First-principles data

compound, symmetry, system, theory, result, expt.
SnMoSe4, Cm, -, r2SCAN+rVV10, length of lattice vector a 12.31 Å; unit-cell parameter b 3.514 Å; unit-cell edge length c 6.564 Å; density 6.305 g/cc; average nearest-neighbour interatomic distance 2.572 Å; conventional unit cell angle β 100.1 degrees, -
Y4ScAu5, P4/mmm, -, r2SCAN, length of lattice vector a 3.561 Å; unit-cell edge length c 17.59 Å; density 10.31 g/cc; average nearest-neighbour interatomic distance 3.050 Å; smallest interatomic separation 2.952 Å, -
Pt2PdCu3, P4/mmm, -, r2SCAN, length of lattice vector a 2.752 Å; unit-cell edge length c 10.62 Å; density 14.19 g/cc; average nearest-neighbour interatomic distance 2.628 Å; smallest interatomic separation 2.624 Å, -
SnTaO3, C2, -, r2SCAN, length of lattice vector a 5.306 Å; unit-cell parameter b 9.180 Å; unit-cell edge length c 7.047 Å; density 6.914 g/cc; average nearest-neighbour interatomic distance 2.029 Å; conventional unit cell angle β 103.3 degrees, -
La3Pt4Ga4, C2/m, -, r2SCAN, length of lattice vector a 8.490 Å; unit-cell parameter b 14.45 Å; unit-cell edge length c 4.231 Å, -
LiMoS2, P-1, "Cl_{S} (site 3 of 4), site fraction 1/24", r2SCAN, length of lattice vector a 6.275 Å; unit-cell parameter b 6.634 Å; unit-cell edge length c 6.790 Å; mean dopant-site bond length (CN = 6) 2.608 Å; volume change per atom 0.270 %, -
Ta2NbIn2S6, C2, "Cl_{S}, site fraction 1/18", PBEsol, length of lattice vector a 9.925 Å; unit-cell parameter b 5.731 Å; unit-cell edge length c 8.643 Å; mean dopant-site bond length (CN = 3) 2.511 Å; volume change per atom 0.835 %, -
In4NAs3, P-4m2, "P_{N}, site fraction 1/4", r2SCAN, length of lattice vector a 4.178 Å; unit-cell edge length c 11.65 Å; mean dopant-site bond length (CN = 4) 2.601 Å; volume change per atom 3.172 %, -
NiAl, I41/amd, "Cu substituting for Ni, 1 in 18", r2SCAN, length of lattice vector a 3.481 Å; unit-cell edge length c 7.877 Å; mean dopant-site bond length (CN = 12) 2.588 Å; volume change per atom 0.468 %, -
AgCNS, Pnnm, "Cd_{Ag}, site fraction 1/8", HSE06, length of lattice vector a 7.284 Å; unit-cell parameter b 11.51 Å; unit-cell edge length c 4.327 Å; average nearest-neighbor distance at the doped site 2.396 Å; volume change per atom 2.956 %, -
CaZnIn, Pnma, -, r2SCAN, length of lattice vector a 7.449 Å; unit-cell parameter b 4.674 Å; unit-cell edge length c 8.145 Å, -
Al2O3, P6_3/mmc, -, r2SCAN, length of lattice vector a 3.007 Å; unit-cell edge length c 11.53 Å, a = 5.63 Å (χ)